First-principles data

With r²SCAN, we obtain for Y4Ni3Ru (space group P4/mmm) a formation energy from the elements of -0.33 eV/atom.
Calculations on Ni₅(SeO₃)₄Cl₂ (space group P-1, No. 2) with r²SCAN+U yield a depth of the opposite-spin VBM below the overall VBM of 0.03 eV and an energy of the other spin channel's band edge above the conduction band minimum of 0.42 eV.
With r²SCAN, we obtain for Ti₆Ni₅Ir (space group C2/m, No. 12) a Ti 3d orbital occupancy per atom of 2.9, an occupied Ti 3d band center relative to the Fermi level of -2.31 eV, a Ni 3d orbital occupancy per atom of 8.8, an occupied Ni 3d band center relative to the Fermi level of -2.51 eV, an Ir 5d orbital occupancy per atom of 8.0 and an occupied Ir 5d band center relative to the Fermi level of -3.88 eV.
With HSE06, we obtain for Cr₄WF₁₂ (space group I4/mmm, No. 139) a calculated minimum direct band gap of 2.78 eV.
With r²SCAN+rVV10, we obtain for Sr₆RhBi₂ (space group P2₁/c, No. 14) a shortest Sr–Rh distance of 2.88 Å and a shortest Sr–Bi distance of 3.40 Å.
With r²SCAN+rVV10, we obtain for La₂ScAs₂ (space group P4/mbm, No. 127) a magnitude of e²qQ/h at the Sc site of 4.05 MHz, a highest zero-field quadrupole resonance frequency of the Sc nuclei of 0.868 MHz, a Vzz(As) of 3.41 ×10²¹ V/m², an EFG asymmetry parameter η at the As site of 0.01, a magnitude of e²qQ/h at the As site of 25.6 MHz and a highest zero-field quadrupole resonance frequency of the As nuclei of 12.8 MHz.
Calculations on CsNa₂Te₂ (space group P2₁/m, No. 11) with r²SCAN+rVV10 yield a Te 5s partial density of states at the Fermi level per eV per Te atom of 0.011 and a Te 5p partial density of states at the Fermi level per eV per Te atom of 0.12.
Calculations on Pt₆Ag₅ (space group C2/m, No. 12) with r²SCAN yield a L* value of 84, a CIELAB red-green coordinate a* of 1, a b* of 5 and a colour coordinate C* (CIELAB) of 5.
With r²SCAN shifted to the HSE06 gap, we obtain for KTlF₂ (space group P2₁/m, No. 11) a refractive index (589 nm, nearly ⊥ bc plane) of 1.80, a refractive index at 6° from [001] at a wavelength of 589 nm of 1.82 and a nb(589 nm) of 1.85.
With r²SCAN+U, we obtain for ZnCr2(SeO3)4 (space group Pc) a conduction-band effective mass at 9° from [10−1] of 1.1 m₀, an effective mass of electrons along the crystallographic b axis of 1.6 m₀ and a conduction-band effective mass at 8° from [101] of 2.6 m₀.
With r²SCAN, we obtain for the 193Ir Mössbauer spectrum of CeIrSi2 (space group Cmcm) a δ(Ir) relative to metallic Ir of 1.09 mm/s.
Calculations on CmSiS3 (space group P21/c) with r²SCAN shifted to the HSE06 gap yield a long-wavelength refractive index of 2.46, a high-frequency dielectric constant ε∞ of 6.07, a refractive index at a wavelength of 589 nm of 2.57, a zero-frequency electronic birefringence Δn(0) of 0.016, a birefringence value (Δn) at λ = 589 nm of 0.018 and an Abbe number Vd of 17.
Calculations on Tl₃NbF₈ (space group P6₃mc, No. 186) with r²SCAN yield an energy above the ground-state hull of 0.0 meV atom⁻¹, a cohesive energy Ec of 4.37 eV/atom, a density ρ of 6.88 g/cc and a DFT+SOC formation energy of -2.675 eV/atom.
With r²SCAN, we obtain for HfZrTiAg (space group P4mm, No. 99) a λ_dip (reflectance) of 400 nm and a minimum reflectance of the dip of 48 %.
With r²SCAN+SOC, we obtain for MnAl2H5 (space group I4mm) a r²SCAN bandgap including SOC of 0.95 eV.
With r²SCAN, we obtain for BaBiO₂Cl (space group Cmcm, No. 63) an electron effective mass along c of 0.49 m₀, a me*[100] of 1.0 m₀ and an effective mass of electrons along the crystallographic b axis of 3.4 m₀.